Compound & Case & Functional & Remark & Result \\
\hline
Ta3Sn on AlGaN2(0001) & - & r2SCAN & - & interface energy per unit area 0.43 J/m² \\
cubic BaF$_{2}$(111)/body-centered cubic Ta(110) & - & r2SCAN+rVV10 & an idealized interface; this method failed its lab check & static (relaxed-ion) inverse interfacial capacitance -1.4 m²/F; interface contribution to EOT (relaxed ions) -0.5 Å \\
Fm-3m NdSb(100) on Fd-3m Lu2Ti2O7(100) & - & r2SCAN+rVV10 with HSE06 band edges & this method failed a lab check: a barrier's change between two metals on one substrate; 4f levels left out & Schottky barrier height for electrons 0.80 eV; Schottky barrier height for holes 3.47 eV \\
a-Al$_{2}$O$_{3}$/Cu interface & - & r2SCAN & a learned potential made the glass; this method failed a lab check: effective work function on HfO₂ & effective gate work function φ$_{m}$,eff 4.113 eV \\
Co(0001) bonded to MgO(110) (rock salt type) & - & r2SCAN+rVV10 with HSE06 band edges & - & Schottky barrier height for electrons 2.95 eV \\
amorphous Zr0.7Al0.3O1.85 on 4H-SiC & - & dielectric-dependent PBE0 & a learned potential made the glass & calculated forbidden gap width of the dielectric 6.030 eV \\
F-43m BN(110) on F-43m AlP(110) & - & r2SCAN+rVV10 & - & ideal work of separation 0.57 J/m²; shortest nearest-neighbour distance across the interface 1.99 Å; interface dipole potential step ΔV 0.13 eV \\
Ag(111) on WO3(−101) (monoclinic tungsten trioxide structure) & - & r2SCAN+rVV10 with HSE06 band edges & - & Schottky barrier height for electrons 0.05 eV \\
Pd$_{5}$B$_{2}$/AlGaSb$_{2}$(001) Schottky contact & - & r2SCAN with HSE06 band edges & this method failed its lab check & Schottky barrier height for electrons 0.52 eV; Schottky barrier height for holes 0.33 eV \\
Cl interstitial at the NiGe(101)/Ge(111) interface & 2D concentration of 1.79×10¹⁴ atoms per cm² & HSE06 & another sort of site lies lower; a lone dopant may differ; an idealized interface; the same calculation in r2SCAN failed its lab check & electron SBH 0.61 eV; Φ$_{Bp}$ 0.14 eV \\
Ba on ZnO(10-10) & - & r2SCAN with HSE06 band edges & this method failed its lab check & Schottky barrier height for electrons -0.06 eV; Schottky barrier height for holes 2.56 eV \\
a-HfO$_{2}$/crystalline Hf$_{3}$WN$_{4}$ interface, with 4.5 O/nm² at the interface & - & r2SCAN & a learned potential made the glass; this method failed its lab check & effective gate work function φ$_{m}$,eff 4.096 eV \\